| compound | symmetry | method | mean distance between the zirconium site and the 6 closest atoms [Å] |
|---|---|---|---|
| ZrCs2Cl4Br2 | C2/m | r²SCAN | 2.532 |
| Zr2TeSe6 | C2/m | r2SCAN+rVV10 | 2.702 |
| HfZr2GeO8 | P2/m | HSE | 2.088 |